compound, space group, case, method, remark, result, experimental value
tetragonal LaCoNiP₂, I4̄m2, "(001) plane strained biaxially by +2%, remaining dimensions unchanged", HSE12, doubtful: it relaxed to a cell whose proportions differ from the given one's by over 8%, magnetic moment 0.44 μB per atom, -
tetragonal ZrAu₅Sb, P4/mmm, -, r²SCAN+SOC, -, formation enthalpy -0.20 eV/atom, -
tetragonal AgAlSiTe₄, I4̄, -, r²SCAN+rVV10, -, calculated minimum vertical band gap 1.939 eV, -
trigonal ZrRuI₆, P31m, -, DFT-LDA, -, formation enthalpy -0.99 eV/atom, -
Na3AlGa2O6, C2/m, -, r2SCAN meta-GGA, -, cell volume per atom 9.9 Å3/atom, -
tetragonal MoPtAl₂, P4/mmm, -, r2SCAN meta-GGA, -, basal-plane resistivity scaling figure of merit (ρ0λ) 11.19 10⁻¹⁶ Ω m²; c-axis resistivity–mean free path product 23.43 10⁻¹⁶ Ω m², -
tetragonal Pt₅Au, P4/mmm, (001)-plane biaxial strain: -2.4%, BEEF-vdW, -, lowest ω_opt(Γ) (< 0 if imaginary) 36.57 1/cm, -
Hg2Zn3SSe4, R3m, -, B3PW91, -, calculated minimum vertical band gap 1.132 eV, -
tetragonal WNb₂Si₂, P4/mbm, -, r2SCAN meta-GGA, -, room-temperature resistivity 38.4 μΩ-cm, -
Sr2AsBr, R-3m, -, vdW-DF-cx, -, formation enthalpy -1.72 eV/atom, -
TiAuAl, Immm, -, r2SCAN meta-GGA, -, cell volume per atom 16.2 Å3/atom, -
monoclinic RbKS₅, Cm, -, DFT (PBEsol), -, avg. 1NN shell distance (S site) 2.460 Å, -
hexagonal W₆GeSi₂, P6̄2m, -, TM, -, cell volume per atom 14.8 Å3/atom, -
orthorhombic InPb, Fddd, -, HISS, -, N(E) within ~0.4 eV of EF 0.425 states/eV per atom, -
epsilon-InSe, P-6m2, +1.6% uniaxial strain along [0001], rVV10, -, cell volume per atom 31.0 Å3/atom, -
tetragonal NiIn₂, I4/mcm, with the lattice vectors of IrIn₂, HSE06 hybrid DFT, -, lowest ω_opt(Γ) (< 0 if imaginary) 35.03 1/cm, -
tetragonal ordered Zr₀.₅Ti₂.₅WZn₂, I4/mmm, -, DFT (PBEsol), -, formation enthalpy -0.19 eV/atom, -
rhombohedral SrPbSn₂O₆, R3, +0.8% uniaxial strain parallel to [0001], PBEsol+D3(BJ), -, strain energy 0.177 meV per atom; uniaxial normal stress (compression negative) 0.645 GPa, -
orthorhombic PtMn₃B₂, Fmm2, -, r²SCAN-L, -, N(E) within ~0.2 eV of EF 0.805 states/eV per atom; spin polarization ratio near the Fermi energy -15.42 %; maximum site-projected spin moment 2.939 Bohr magnetons, -
Na2Li2TiO4, C2/m, on the lattice of Na2Li2HfO4, r2SCAN meta-GGA, -, mean nearest-neighbour distance 2.024 Å; Ti-site bond length averaged over the 6 nearest neighbours 2.037 Å, -
cubic NiAl₂, Fm3̄m, -, HISS, -, frequency of the highest optical mode at Γ in the computed cell 336.2 1/cm, -
rhombohedral BaHfSe₃, R3̄c, -, SOGGA11-X, -, calculated minimum vertical band gap 3.019 eV, -
tetragonal La₂NbAsO₈, I4̄m2, (100)-plane biaxial strain: +2%, DFT (PBEsol), without LO-TO splitting, maximum zone-center phonon frequency (no LO-TO splitting) 855 1/cm, -
Ta3NbHf2C6, P3m1, on the lattice of Ta3NbTi2C6, TPSS, -, N(E) within ~0.4 eV of EF 0.278 states/eV per atom, -
orthorhombic indium monosulfide (InS), Pnnm, (100)-plane biaxial strain: -1.2%, vdW-DF2, -, strain energy 1.266 meV per atom; mean in-plane stress σ∥ (positive = tensile) -0.604 GPa, -
trigonal RuCuAl₄, P3m1, -, PET-OMAD-S (machine-learned potential), without LO-TO splitting, maximum zone-center phonon frequency (no LO-TO splitting) 335 1/cm, -
trigonal ordered NaSe₀.₇₅S₀.₂₅, P3m1, -, r2SCAN meta-GGA, -, cell volume per atom 24.4 Å3/atom, -
hexagonal tungsten disulfide (WS₂), P6₃/mmc, with the lattice vectors of WSe₂, GW (G0W0@PBEsol), -, calculated minimum vertical band gap 1.845 eV, "unstrained WS2 (P63/mmc): smallest direct gap = 1.98 eV (300 K, A exciton transition energy, exciton binding not added)"
hexagonal RbAlPH, P6₃mc, (0001)-plane biaxial strain: -1.5%, DFT (PBEsol), -, calculated minimum vertical band gap 2.594 eV, -
cubic YSeCl, F4̄3m, -, vdW-DF-C09, doubtful, mh* (harmonic average over directions) 0.676 m_0, -
triclinic Cd₂Hg₄Se₃S₃, P1, -, HISS+SOC, -, calculated minimum vertical band gap 1.031 eV, -
LaPb2, I41/amd, -, HSE06 hybrid DFT, without LO-TO splitting, maximum zone-center phonon frequency (no LO-TO splitting) 130 1/cm, -